ZnMg₇ [P6̄m2], uniaxially strained by +1% along [11̄00], zero transverse strain by SevenNet-0 (machine-learned potential) => strain energy Es 0.329 meV/atom, uniaxial stress (tension positive) 0.482 GPa
Al4Se4TeS [Pmm2], +3% biaxial strain in the (100) plane, other dimensions held by evGW@r2SCAN => theoretical lowest direct band-gap energy E_dir 4.143 eV